crystal	space group	method	remark	magnetic moment [μB/atom]
W₄As₃S₈	P3̄	DFT-r2SCAN	-	0.0
Au₃ScO₆	R3̄m	DFT-HSE06	-	0.0
TlAl7Cr7HfSb8O48	C2	r2SCAN+U	the magnetic order is undecided	0.2
LaInN₂	Pnma	DFT-HSE06	-	0.0
NiTi₁₁O₂₄	C2/m	DFT-r2SCAN	-	0.0
HfTiIn₅	Cmmm	DFT-r2SCAN	-	0.0
K₂(NO₂)(NO₃)	P1̄	DFT-r2SCAN	-	0.0
Y₃SiO₅N	Cmc2₁	DFT-r2SCAN	-	0.0
Ag2PbZnS4	I-4	r2SCAN+rVV10	-	0.0
Cu₁₄MgO₁₆	P1	r2SCAN+U+rVV10	-	0.0
Rh₃RuO₆	R3	DFT-r2SCAN	-	0.0
Co₄SnS₈	F4̄3m	DFT-r2SCAN	-	0.0
RaAg2SiS4	P3121	DFT-HSE06	-	0.0
Rh4InSn3	R3	DFT-r2SCAN	-	0.0
AcHO	P4/nmm	DFT-r2SCAN	-	0.0
BiS2	P21/m	r2SCAN+rVV10	-	0.0
Li6PuZr2N6	P-31m	DFT-r2SCAN	-	0.0
ZnFe₅O₉	P2₁/c	r2SCAN+U	-	0.0
chalcopyrite Ga₀.₅Al₀.₅As	-	DFT-HSE06	-	0.0
LiBaAgTe₂	I4̄m2	r2SCAN+rVV10	-	0.0
MgHg₂Cd₈RuS₁₂	P1	r2SCAN+rVV10	-	0.0
Sr₆MgFe₂WO₁₄	C2	r2SCAN+U	the magnetic order is undecided	0.3
Yb4Zr3TiO12	P-1	DFT-r2SCAN	the magnetic order is undecided	0.0
CaGa	Cmcm	DFT-r2SCAN	-	0.0